Calculations on C6H5BrN2O (P2_1/c) with r2SCAN+rVV10 yield a conduction-band effective mass normal to the (001) plane of 3.8 m0, an electron effective mass me* along the a direction of 6.8 m0 and an electron effective mass along the b axis of 18 m0.
With r2SCAN+rVV10, we obtain for SrSc2Te4 (Pnma) an electron effective mass along the b axis of 0.28 m0, an electron m* (∥ c) of 1.0 m0 and an electron effective mass me* along the a direction of 1.5 m0.